compound; symmetry; theory; result
MnFe3In3GaO12; Cmcm; r²SCAN+U; "largest atom-resolved magnetic moment 3.85 μB; spontaneous magnetization 0.00 T; energy advantage of parallel spin alignment over the best alternative arrangement -125 meV per magnetic atom"
Tm3ScS6; F222; r2SCAN; bulk elastic modulus 59 GPa